DFT results

compound; space group; case; functional; remark; result
4H-CSi; -; Mg_Si–V_C complex, 4H polytype, charge -1, spin 1/2, on the hexagonal site of C and the quasi-cubic site of Si, about Cs symmetry, nucleus: Si with 3 C at 1.88 Å, with the most spin; PBEsol on HSE06 geometries; -; net spin on the atom (in its Voronoi cell) 0.332 electrons
Nb; #229; pure shear stress on the (123) plane in the [11-1] direction; DFT-PBEsol; not checked against measurements; engineering shear strain at the peak stress 26.2 %
CH2CC adsorbed on Al-terminated θ-CuAl2(001); -; -; rev-vdW-DF2; "this method missed its lab check; the surface itself rearranges"; formation energy (against CH4(g) and H2(g)) 3.78 eV
a-SiO2 surface with OH coverage of 4.1 nm⁻²; -; etch step (*O)3Si(OH) + H2O(g) → (*O)2Si(OH)2 + *OH (H2O breaking the Si-O back bond, with a neighbouring group of the surface as the proton's relay), Si site with initial Si-O bond lengths of 1.59, 1.62, 1.64 and 1.65 Å, cleavage of the 1.65 Å bond, 1.45 nm² surface cell; transition-state theory on HSE06-D3(BJ)//r2SCAN+rVV10 with a ωB97M-V cluster correction; "r2SCAN+rVV10 missed its lab check on barriers; a higher saddle may lie on the way; one patch of a glass that a learned potential made; one site of one small amorphous model; the surface is metastable, as it has a lower form"; "log10 of the rate of crossing the barrier in s⁻¹ (from the gas at 1 Torr, per free site, 25 °C) -14.7; log10 of the rate of crossing the barrier in s⁻¹ (from the gas at 1 Torr, per free site, 250 °C) -7.9; log10 of the rate of crossing the barrier in s⁻¹ (from the gas at 1 Torr, per free site, 600 °C) -4.1; log10 of the rate constant of crossing the barrier in s⁻¹ (from the adsorbed state, 25 °C) -14.0; log10 of the rate constant of crossing the barrier in s⁻¹ (from the adsorbed state, 250 °C) -3.0; log10 of the rate constant of crossing the barrier in s⁻¹ (from the adsorbed state, 600 °C) 2.8"
low-density amorphous structure of InGaZnO4 at 4.75 grams per cubic centimetre; -; "Zn atom (bonded to 4 O and 1 H; to 5 O without the defect; 1.68 Å from the defect) at an O vacancy holding one H (charge +1; as H on metal; the missing O was bonded to 1 In, 1 Ga and 2 Zn; nearest metals Zn at 1.7 Å, Zn at 1.9 Å, Ga at 2.2 Å, In at 2.5 Å and Zn at 3.1 Å)"; DFT-r2SCAN; "such values missed their lab check; a learned potential made the glass"; "quadrupole coupling C_Q of ⁶⁷Zn 17.1 MHz; field-gradient asymmetry η 0.63"
pristine C54 TiSi2(001); -; "Cl atom (bonded to Hf, and to Ti of the surface; one of 3 alike) of intact adsorbed HfCl4, adsorbed at a surface density of 0.64 × 10¹⁴ per cm²"; PBEsol ΔSCF on r2SCAN+rVV10 geometries; "not checked against measurements; the thin slab distorts; the surface is metastable, as it has a lower form; partly dissociated, with a bond stretched by over 18%"; core-level Cl 2p3/2 binding-energy shift (relative to Cl bonded to Hf in gaseous HfCl4, after adding the adsorbate-free surface's work function) -3.17 eV
step in which surface-bound Al(N(CH3)2)3 and TiI4 react to leave Al(N(CH3)2)3I and TiI3 bound to the aluminum-terminated (110) face of gamma-TiAl; -; -; rev-vdW-DF2; "the program warned about an electronic state; close to its periodic image, so may depend on the cell's size"; "Ti-I distance in the transition state (breaking bond) 2.94 Å; Al-I distance in the transition state (forming bond) 3.37 Å; magnitude of the transition state's imaginary frequency (rigid slab) 24 cm-1; net Bader charge on the adsorbate in the transition state -1.90 e; zero-point correction to the forward barrier 0.02 eV"
amorphous SiN:H containing 20 at.% hydrogen (modeled as Si44N62H26); -; one NH3 molecule; PBE0-D3(BJ) on r2SCAN+rVV10 geometries; "not checked against measurements; the glass is a bond-switching model; for the intact gas, which may also react with the glass; in some cells a lower path may be missing"; barrier to permeation (highest point of the easiest path through the glass, relative to the free gas, median over 5 cells) 1.57 eV
Y_Zr in the TiN(001)–m-ZrO2(010)–TiN(001) capacitor stack with 5.5 surplus O per nm²; -; 2.9 Å from the electrode surface plane at interface 1, coordinated by 7 O, 9.2×10¹³ cm⁻²; LAK; one site in one model; "number of Bader electrons that the electrode gains from the defect -0.41; Bader charge of the Y atom 2.27 e"
Al3LuNi2; #191; geometry optimized at the r²SCAN level; r2SCAN + Boltzmann transport with a constant mean free path; "this method missed its lab check; the mean Hall coefficient's sign depends on the scattering that is assumed"; "ordinary weak-field Hall coefficient at 295 K (negative if electron-like) (field along a) 0.901 ×10⁻¹⁰ m³/C; ordinary weak-field Hall coefficient at 295 K (negative if electron-like) (field along c) -10.2 ×10⁻¹⁰ m³/C; ordinary weak-field Hall coefficient at 295 K (negative if electron-like) (averaged over directions) -2.81 ×10⁻¹⁰ m³/C"
a-HfO2 with a surface OH coverage of 6.7 per nm²; -; "bis(cyclopentadienyl)dimethylhafnium adsorbed on a full inhibitor layer of (dimethylamino)trimethylsilane (bound by SiMe3(NMe2) + H* → SiC3H9* + C2H7N; 2.5 per nm²), 1.19 nm² surface unit cell"; r2SCAN+rVV10; "not checked against measurements; one patch of a glass that a learned potential made"; molecular adsorption energy (negative if bound) -0.76 eV
HfO2 on In-terminated InAs(001); -; "In atom (bonded to 3 O at 2.18 to 2.21 Å and 2 As at 2.69 to 2.76 Å; 0.3 Å into the InAs from the interface) in a stack"; PBEsol ΔSCF on HSE06 geometries; "atoms' shifts narrowly missed their lab check; one small model of the interface"; "core-level In 3d binding-energy shift (relative to the mean line inside the InAs) -0.03 eV; initial-state part of the In 3d shift (relative to the mean line inside the InAs) -0.38 eV; final-state (screening) part of the In 3d shift (relative to the mean line inside the InAs) 0.35 eV"
MoOCl4 adsorbed on amorphous Al2O3 with 7.2 OH per nm²; -; coverage 0.90 per nm², intact; ωB97M-V//r2SCAN+rVV10; "not checked against measurements; one small patch, and a learned potential made the glass; the surface is metastable, as it has a lower form"; adsorption energy (negative if bound) -1.65 eV
Si; -; Sn_Si–F_i complex, charge 0, spin 1/2, about Cs symmetry, nucleus: Si with 3 Si at 2.33 to 2.34 Å and 1 Sn at 2.51 Å, 2.51 Å from the atom with the most spin, mean of 2 alike; DFT-HSE06; "this charge is never the stable one; probably depends on the cell's size; the isotropic part lacks core polarization"; "principal ²⁹Si hyperfine value (smallest in size) -35.4 MHz; principal ²⁹Si hyperfine value (middle in size) -36.1 MHz; principal ²⁹Si hyperfine value (largest in size) -44.3 MHz"
atomic H adlayer on Hf/N-terminated HfN(100); -; 1.03 nm² surface supercell; r2SCAN+rVV10//rev-vdW-DF2; "not checked against measurements; the program warned about an electronic state"; "mean formation energy per adsorbate (1.0 per nm², against H2(g)) -0.57 eV; mean formation energy per adsorbate (3.9 per nm², against H2(g)) -0.47 eV; mean formation energy per adsorbate (9.7 per nm², against H2(g)) -0.40 eV; mean formation energy per adsorbate (11.7 per nm², against H2(g)) -0.40 eV; mean formation energy per adsorbate (13.6 per nm², against H2(g)) -0.40 eV; mean formation energy per adsorbate (15.6 per nm², against H2(g)) -0.40 eV"
the reaction COH* → CO* + H* on Si-terminated Mo5Si3(110); -; -; rev-vdW-DF2; this method missed its lab check; activation barrier from the adsorbed reactant 1.04 eV
surface reaction SiHF_ads → SiH_ads + F_ads on single-crystal Rh(211); -; -; rev-vdW-DF2; not checked against measurements; reaction energy (each species adsorbed separately) 0.18 eV
zinc blende GeSi; -; Zn_i; DFT-r2SCAN; a lower state may be missing; "unpaired electrons (charge +2) 0.0; unpaired electrons (charge +1) 1; unpaired electrons (charge 0) 0.0"
hydroxylated monoclinic ZrO2(-111), with 4.5 bridging OH per nm²; -; "reaction [C2H3O2]* + MoO2Cl2 → Cl* + [C2H3O2]MoO2Cl* at a full inhibitor layer of acetic acid (bound by AcOH + OH* → C2H3O2* + H2O; 4.5 per nm²), less one molecule per cell,, 1.33 nm² cell"; rev-vdW-DF2//r2SCAN+rVV10; "not checked against measurements; in the adsorbed product the ligand only bridges to the surface"; reaction energy (from the separated reactants to the adsorbed products) -0.32 eV
gas-phase dissociation Mg(NMe2)(OH)⁻ → Mg(NMe2)⁻ + OH; -; -; ωB97M-V//ωB97X-D3(BJ); not checked against measurements; dissociation energy at 0 K 3.77 eV
bare W(110); -; "MoOF4 adsorbed on a full inhibitor layer of bis(dimethylamino)dimethylsilane (bound by SiMe2(NMe2)2 → SiC4H12N* + C2H6N*; 1.3 per nm²), 1.48 nm² cell, gas at 10 Pa"; transition-state theory on rev-vdW-DF2//r2SCAN+rVV10; "not checked against measurements; with estimated vibrations"; log10 of the equilibrium fractional coverage by the intact molecule, ignoring reactions (400 °C) -5.2
LuBr + Br⁺ + 2e⁻ channel in the electron ionization of gas-phase LuBr2; -; -; PBE0-D3(BJ)//ωB97X-D3(BJ); not checked against measurements; thermochemical threshold energy at 0 K 15.69 eV
Cu; #225; [1-10]-oriented step edge on the (110) face, non-reconstructed (5 5 -1) vicinal slab, 1 ML step height, 8.9 Å terrace width; r2SCAN+rVV10 on rescaled PBEsol geometries; "rough, as it depends on the slab's thickness; such dipoles came out smaller than the few measured ones"; step dipole moment per period (positive if it lowers the work function) -0.017 D
wet-etch step in which aqueous HF2⁻ breaks the Si(OH)F-Si bond on a Si(100)-like edge of the H-capped Si10 cage; -; associative pathway, 3 additional explicit waters, etchant concentration 1 mol/L; LC-ωPBE-D3(BJ)/SMD//B3LYP-D4; this method missed its lab check; "Gibbs energy barrier at 25 °C (largest rise from the reactants or any minimum reached first) 58.0 kJ/mol; log10 of the Eyring rate per bond in s⁻¹ (25 °C, 1 mol/L of etchant) 2.6"
Sb-for-Mo substitution in a freestanding 2H-phase MoS2 monolayer; -; -; r2SCAN+rVV10; not checked against measurements; formation energy when neutral (from solid Sb and bcc Mo) 5.78 eV
gas-phase reaction SiBr3N(CH3)2 → SiBr2N(CH3)2 + Br; -; -; r2SCAN-D4//PBE0-D3(BJ); not checked against measurements; reaction enthalpy at 298 K 361.3 kJ/mol
pair of neutral Ti and Cu atoms in vacuum; -; lowest electronic state found, unrestricted calculation; scalar-relativistic r2SCAN; -; "expectation value of S² (1.8 Å apart) 3.77; expectation value of S² (2 Å apart) 3.77"
cyclo[CCCH(O)CHCHCH]* + * → cyclo[CCCCH(O)CHCH]* + H* over Mo(321); -; -; rev-vdW-DF2; not checked against measurements; reaction energy (each species adsorbed separately) 0.00 eV
Ru; -; (11-20) single crystal, in-plane transport perpendicular to [0001], fully diffuse surface scattering (p = 0); r2SCAN + a Boltzmann size-effect model; not checked against measurements; "square-wire resistivity at 295 K (5 nm wide) 17.2 μΩ cm; square-wire resistivity at 295 K (10 nm wide) 12.0 μΩ cm; square-wire resistivity at 295 K (20 nm wide) 9.38 μΩ cm"
TaCl5 adsorbed at the hydroxylated (001) surface of anatase TiO2, with a terminal OH density of 4.7 nm⁻²; -; adsorbed without dissociation, 0.78/nm²; r2SCAN+rVV10; "not checked against measurements; the real surface's reconstruction is left out"; adsorption energy (negative if bound) -1.57 eV
gas-phase dissociative ionization e⁻ + Hdmap → CH2NMe2 + CH3CHOH⁺ + 2 e⁻; -; parent molecule: 1-dimethylamino-2-propanol; CCSD(T)//ωB97X-D3(BJ); -; thermochemical threshold energy at 0 K 10.16 eV
reaction Ni(iPr-dad)2(g) + Si2H6(g) → NiSi2(s) + 4 CH3C(CH2)NH2(g) + 2 C2H4(g) + H2(g); -; iPr-dad: 1,4-diisopropyl-1,4-diazabutadiene; ωB97M-V with measured sublimation enthalpies and rev-vdW-DF2's formation energy of the solid; this method missed its lab check; reaction enthalpy at 298 K -0.47 eV